ordered SrSe0.25S0.75 (P4/mmm); r2SCAN+rVV10; bulk over shear modulus: 1.50; longitudinal sound speed: 5.02 km/s; transverse sound speed: 2.98 km/s; mean sound speed: 3.30 km/s; Debye temperature: 324 K; minimum lattice thermal conductivity: 0.66 W/(m K)
Ti3CrAl2 (Cmmm); DFT-r2SCAN; volume: 15.2 Å³/atom
Ag2CdGeTe2Se2 (Fmm2); r2SCAN+rVV10; elastic constant (C44): 13.0 GPa; elastic constant (C55): 18.0 GPa; elastic constant (C66): 7.8 GPa
LaCeHgO2 (I4mm); DFT-r2SCAN; interband ε2 (3 eV): 2.5; interband ε2 (5 eV): 6.2